Calculated properties

[HSE06] HfTiZrNi4Si4 [Imm2]: formation energy = -0.90 eV per atom
[r2SCAN] HfTiC2 [Pmmn]: density of states within about 0.2 eV of the Fermi level = 0.129 states/eV per atom
[HISS] CsRhSe2 [P-3m1], (11-20) surface, 5.8 Å film: electron affinity = 3.41 eV
[r2SCAN+D4] Lu2S3O [Cm] (remark: doubtful): electron effective mass = 0.76 electron masses